SnGe$_3$ in R3m (-0.5% uniaxial strain along [11-20]) was studied in r2SCAN, where its strain averaged over the two transverse directions equals 0.108 %. SnSi2Ge3 in P3m1 (-2% uniaxial strain along [0001]) was studied in PBEsol, where its strain averaged over the two transverse directions equals 0.406 %. Al$_4$In$_3$P$_3$As$_4$ in R3m (-1.6% uniaxial strain along [0001]) was studied in PBEsol, where its strain averaged over the two transverse directions equals 0.377 %. Within PBE, MoWN2 in P-3m1 (-3.6% uniaxial strain along [0001]) is found to have a strain averaged over the two transverse directions of 1.098 %. Within PBE, ZnHgS$_2$ in P3m1 (-2% uniaxial strain along [11-20]) is found to have a strain averaged over the two transverse directions of 0.626 %. zinc silicon nitride (ZnSiN$_2$) in P3m1 (+1% uniaxial strain along [0001]) was studied in PBEsol, where its strain averaged over the two transverse directions equals -0.191 %. Within PBE, 27R-carborundum (+0.75% uniaxial strain along [1-100]) is found to have a strain averaged over the two transverse directions of -0.103 %. BaMnPBi in I4/mmm (-3% uniaxial strain along [001]) was studied in PBE (remark: not the ground state), where its strain averaged over the two transverse directions equals 0.721 %. TaWSe3Te in P3m1 (+1% uniaxial strain along [1-100]) was studied in rev-vdW-DF2, where its strain averaged over the two transverse directions equals -0.221 %. Within PBEsol, ZnHg$_4$Se$_5$ in R3m (+1% uniaxial strain along [0001]) is found to have a strain averaged over the two transverse directions of -0.327 %. MoWS$_4$ in P$\bar{6}$m2 (-2% uniaxial strain along [11-20]) was studied in PBE+D3(BJ), where its strain averaged over the two transverse directions equals 0.340 %. CdI2-type platinum(IV) selenide (+2.4% uniaxial strain along [1-100]) was studied in PBE+D3(BJ), where its strain averaged over the two transverse directions equals -0.886 %. Within PBE, R8 Si in R-3 (-0.5% uniaxial strain along [0001]) is found to have a strain averaged over the two transverse directions of 0.090 %. Within r2SCAN, Ta3W3N4 in P4mm (-1% uniaxial strain along [110]) is found to have a strain averaged over the two transverse directions of 0.243 %. Within PBE, Al$_2$AsSb in P3m1 (+4.5% uniaxial strain along [1-100]) is found to have a strain averaged over the two transverse directions of -0.995 %. Within PBE, Zn$_2$Hg$_3$MgS$_6$ in P3m1 (-2.25% uniaxial strain along [0001]) is found to have a strain averaged over the two transverse directions of 0.739 %.